{"formula": "Ba1 Hg1 K2 Te2", "sg": "No. 164", "xc": "r2SCAN+rVV10", "shear modulus of elasticity [GPa]": 12, "elastic modulus (E) [GPa]": 30}
{"formula": "VO[BO2(OH)2]", "sg": "P-1", "xc": "r2SCAN+U+rVV10", "shear modulus of elasticity [GPa]": 32, "elastic modulus (E) [GPa]": 76}
{"formula": "Ga1 Ir4 Zn3", "sg": "No. 229", "xc": "DFT (r2SCAN)", "shear modulus of elasticity [GPa]": 106, "elastic modulus (E) [GPa]": 278}
{"formula": "In2 Ni4 O12 Rh1 Ru1", "sg": "No. 146", "xc": "DFT (r2SCAN)", "shear modulus of elasticity [GPa]": 65, "elastic modulus (E) [GPa]": 174}
{"formula": "Ir2 O6 Pb1", "sg": "No. 162", "xc": "DFT (r2SCAN)", "shear modulus of elasticity [GPa]": 44, "elastic modulus (E) [GPa]": 114}
{"formula": "RhCu2Be3", "sg": "P-3m1", "xc": "DFT (r2SCAN)", "shear modulus of elasticity [GPa]": 62, "elastic modulus (E) [GPa]": 166}
{"formula": "Lu3Zr13C14", "sg": "Pm-3m", "xc": "DFT (r2SCAN)", "shear modulus of elasticity [GPa]": 138, "elastic modulus (E) [GPa]": 334}
{"formula": "Cu1 Ir1 Nb1 Ni4 Te2", "sg": "No. 12", "xc": "DFT (r2SCAN)", "shear modulus of elasticity [GPa]": 54, "elastic modulus (E) [GPa]": 140}